Calculated properties

r2SCAN+rVV10 gives the reaction HexSH → C6H13S* + H* (by S-H scission, on the surface's metal atoms; HexSH = hexanethiol) on bare TiN(100) (1.16 nm² cell) (remark: a structure isn't fully relaxed; crowded by its periodic images) a Bader charge of the reacting S atom at the transition state of -0.33 e and a Bader charge of the reacting H atom at the transition state of -0.21 e.

r2SCAN+rVV10 gives the reaction [C2H5S]* + Hf(NMe2)4 → NMe2* + [C2H5S]Hf(NMe2)3 (Hf(NMe2)4 = tetrakis(dimethylamido)hafnium) at a full inhibitor layer of ethanethiol (bound by EtSH + OH* → C2H5S* + H2O; 3.3 per nm²), less one molecule per cell, on amorphous HfO2 surface with an OH density of 6.7 nm⁻² (1.19 nm² supercell) (remark: an unconfirmed saddle; one patch of a glass that a learned potential made) a Bader charge of the reacting S atom at the transition state of -0.68 e and a Bader charge of the reacting N atom at the transition state of -1.24 e.

r2SCAN+rVV10 predicts that the reaction C4H9S* → C4H8 + SH* at a full inhibitor layer of butanethiol (bound by BuSH → C4H9S* + ½ H2; 6.1 per nm²) on bare Co(0001) (1.47 nm² cell) has a Bader charge of the reacting S atom at the transition state of -0.71 e and a Bader charge of the reacting H atom at the transition state of 0.18 e.